First-principles data

Compound  Symmetry  Case  Method  Remark  Result
ZnF₂ in its bulk form  P42/mnm  etch reaction ZnF2(s) + HNMe2(g) → ZnF(NMe2)(g) + HF(g)  HSE06-D3(BJ)//r2SCAN+rVV10  only r2SCAN+rVV10 has a lab check's verdict  overall reaction energy per atom removed 3.12 eV
initially clean amorphous Al₂O₃ after adsorption of 14.4 HF/nm²  -  A = 1.11 nm² per surface cell  r2SCAN+rVV10  a rebuilt layer, which a real surface needn't reach; one patch of a glass that a learned potential made; the slab may be too thin  mean Bader charge before the modification (lifted surface O bonded to 2 H of the added atoms) -1.71 e; mean Bader charge after the modification (lifted surface O bonded to 2 H of the added atoms) -1.29 e; mean length of the intact back bonds to Al before the modification (lifted surface O bonded to 2 H of the added atoms) 1.703 Å; mean length of the intact back bonds to Al after the modification (lifted surface O bonded to 2 H of the added atoms) 1.948 Å
Cu substituting for Sn in free-standing monolayer 1T-SnS₂  -  -  HSE06  such sites, shapes and spins missed their lab check  net spin moment (charge +2) 1 μB; distance from the Cu atom to its nearest neighbour, S (charge +2) 2.27 Å; Bader charge of the Cu atom (charge +2) 0.67 e; distance from the Cu atom to its nearest neighbour, S (charge +1) 2.38 Å; Bader charge of the Cu atom (charge +1) 0.77 e; net spin moment (charge 0) 1 μB
self-trapped holes (peroxide, charge state +2) in amorphous Ga-Zn-O (Ga:Zn = 1:2)  -  within a few Å of an O atom contributing to the VBM, initially threefold coordinated by Zn (1.81, 1.89, 1.89 Å), electron chemical potential at the CBM, perfect film as reference  HISS  a learned potential made the glass; not checked against measurements, and a related check on crystals missed; one site in one model  formation energy (charge +2) 4.91 eV
wurtzite zinc oxide  -  Zr(Zn) center, 1×10²⁰ cm⁻³ of defects in the +2 charge state, neglecting phonon-carrier scattering  HSE06 (partly with r2SCAN force constants) + T-matrix and Boltzmann transport  the same calculation in r2SCAN missed its lab check on dopants that give free carriers; the defect's scattering is probably a little low; the change in the bonds probably reaches beyond the atoms calculated  mean phonon-defect scattering rate (1.5 THz) 41 ns⁻¹; mean phonon-defect scattering rate (2 THz) 67 ns⁻¹; mean phonon-defect scattering rate (3 THz) 45 ns⁻¹; mean phonon-defect scattering rate (4 THz) 41 ns⁻¹
a shorted capacitor of polar (Pca21) Hf0.5Zr0.5O2 (001) on W(110) and under Mo(110)  -  8 cation planes thick, ordered alloy, bcc W and bcc Mo strained to fit the film, abrupt single-domain model, polarization counted from cubic fluorite  RPBE on r2SCAN+rVV10 geometries  not checked against measurements  energy difference between the polarities (polarized up minus down) 0.20 J/m²
β-Ga2O3 (C2/m) with Ti on 8.33% of the Ga sites (3.2×10²¹ cm⁻³)  -  periodic array of neutral dopants, site beside 6 O, at the undoped r2SCAN lattice  r2SCAN  not checked against measurements; dopant states pin the Fermi level, so the carrier count is an estimate  change from spin-orbit coupling in the Fermi level's depth in the band (undoped host with as many electrons in rigid bands) 0.000 eV
amorphous In-Ga-Zn oxide (In:Ga:Zn = 4:2:3)  -  O atom (bonded to 2 In, 2 Ga and 1 Zn at 1.83 to 2.57 Å), defect-free, quenched sample 5  r2SCAN  such values missed their lab check; a learned potential made the glass  quadrupole coupling C_Q of ¹⁷O -2.49 MHz; field-gradient asymmetry η 0.55